We ran r²SCAN on wurtzite AlN with Ca on 8.33% of the cation sites and Zr on 8.33% of the cation sites ((0001) film at +1% biaxial strain, one quasi-random Al40Ca4Zr4N48 cell, single domain) (remark: the same calculation in r2SCAN+rVV10 missed its lab check) and found that its effective piezoelectric coefficient d33,f of a clamped film along the film normal is 7.19 pm/V.

We ran vdW-DF2 on Al(OiPr)3 adsorbed on bare Cu(111) (coverage 0.67 per nm², intact) and found that its minimum Al-Cu distance between adsorbate Al and surface Cu is 2.56 Å.

When platinum substituting for zinc in zinc(II) oxide is calculated with r²SCAN with HSE06 band edges (remark: spin-orbit coupling matters here, and is left out; less sure for a partly filled d or f shell; a charge may not be stable; an unsure finite-size correction; the host's gap may be too narrow), the (3+/2+) defect level above the top of the valence band is 0.14 eV and the (3+/2+) defect level below the bottom of the conduction band is 2.40 eV.

We ran harmonic transition-state theory on optB88-vdW//rev-vdW-DF2 on the surface reaction CH3C(CH2)CH3(ads) + O(ads) → CH3C(CH2)CH2(ads) + OH(ads) on W(110) (remark: the same calculation in rev-vdW-DF2 missed its lab check on barriers) and found that its log₁₀(k1/s⁻¹), forward step, per site with θ = 1 for each adsorbed reactant, T = 200 °C is -1.5, its log₁₀(k1/s⁻¹), forward step, per site with θ = 1 for each adsorbed reactant, T = 300 °C is 1.0, its log₁₀(k1/s⁻¹), forward step, per site with θ = 1 for each adsorbed reactant, T = 400 °C is 2.7 and its base-10 logarithm of the per-site reverse rate constant in s⁻¹ at 300 °C and unit coverages is 5.5.